DFT results

r2SCAN+rVV10//rev-vdW-DF2 predicts that the Cl-transfer step from adsorbed SiCl₂(CH₃)₂ to the Ru(0001) surface, SiCl₂(CH₃)₂* → SiCl(CH₃)₂* + Cl* (remark: the same calculation in rev-vdW-DF2 missed its lab check) has a transition-state energy relative to the adsorbed reactant of 0.68 eV and a transition-state energy relative to the gas-phase reactant of -0.24 eV.